Calculated properties

Calculations on the dissociation of adsorbed CH3CO into adsorbed CH3C and O on Ru(10-15) with rev-vdW-DF2 (remark: this method missed its lab check) yield an energy barrier for the surface reaction from the adsorbed initial state of 0.57 eV. Calculations on the reaction cyclo[CH(SiI2)CHCHCHCH]* → cyclo[CH(SiI)CHCHCHCH]* + I* on Co/Si-terminated CoSi(100) with rev-vdW-DF2 (remark: this method missed its lab check; a bond is so stretched that an adsorbate may be little more than its pieces) yield an energy barrier for the surface reaction from the adsorbed initial state of 0.40 eV. With rev-vdW-DF2, we obtain for the reaction BH2* → BH* + H* on Ir(111) (remark: this method missed its lab check) an energy barrier for the surface reaction from the adsorbed initial state of 0.01 eV. Calculations on Si2Cl6* → SiCl2SiCl3* + Cl* on Si-terminated TiSi(210) (b < c < a) with r²SCAN+rVV10//rev-vdW-DF2 (remark: the same calculation in rev-vdW-DF2 missed its lab check; DFT didn't follow the whole path; the saddle is mainly another motion than the bond's breaking) yield an energy barrier for the surface reaction from the adsorbed initial state of 0.18 eV and an apparent activation barrier, referenced to the gas-phase reactant of -0.81 eV. With optB88-vdW//rev-vdW-DF2, we obtain for the elementary step SiF2N(CH3)2* + * → SiFN(CH3)2* + F* on CoSi2(111) with Si termination (remark: the same calculation in rev-vdW-DF2 missed its lab check) an energy barrier for the surface reaction from the adsorbed initial state of 0.94 eV. With r²SCAN+rVV10//rev-vdW-DF2, we obtain for the reaction Rh(acac)(CO)2* → Rh(acac)(CO)* + CO* on Rh(111) precovered with 10.2 H per nm² (1.57 nm² cell, acac: acetylacetonate) (remark: the same calculation in rev-vdW-DF2 missed its lab check on clean surfaces' barriers; the slab's lower magnetic state isn't used) an energy barrier for the surface reaction from the adsorbed initial state of 0.28 eV, an apparent activation barrier, referenced to the gas-phase reactant of -3.24 eV and a change in transition-state energy from the clean surface, with both energies relative to the gas of 0.47 eV. Calculations on the reaction Pt(MeCp)(CH3)2* → Pt(CH3)2* + (MeCp)* on Pt(111) with rev-vdW-DF2 (remark: this method missed its lab check) yield an energy barrier for the surface reaction from the adsorbed initial state of 0.35 eV. With optB88-vdW//rev-vdW-DF2, we obtain for the reaction C2H4* → 2 CH2* on W(110) (remark: the same calculation in rev-vdW-DF2 missed its lab check) an energy barrier for the surface reaction from the adsorbed initial state of 0.82 eV and an apparent activation barrier, referenced to the gas-phase reactant of -0.89 eV. With rev-vdW-DF2, we obtain for the reaction Ti(CH3C(CH3)O)* → Ti* + CH3C(CH3)O* on Si-terminated C49-TiSi2(021) (axes a < c < b) (remark: this method missed its lab check; the saddle has no imaginary mode on a rigid slab) an energy barrier for the surface reaction from the adsorbed initial state of 1.30 eV. With rev-vdW-DF2, we obtain for the reaction CCC* → C2* + C* on the Si-terminated tetragonal WSi2(112) surface (remark: this method missed its lab check; the surface itself rearranges) an energy barrier for the surface reaction from the adsorbed initial state of 1.93 eV. Calculations on scission of surface-bound MoO(CH3)Cl into surface-bound MoOCl and CH3 on Mo(110) with rev-vdW-DF2 (remark: this method missed its lab check; an earlier saddle may be higher) yield an energy barrier for the surface reaction from the adsorbed initial state of 0.05 eV. Calculations on loss of one H atom from adsorbed CHOH to the surface, forming COH* and H*, on Al-terminated CuAl2(001) (θ phase) with rev-vdW-DF2 (remark: this method missed its lab check) yield an energy barrier for the surface reaction from the adsorbed initial state of 1.76 eV.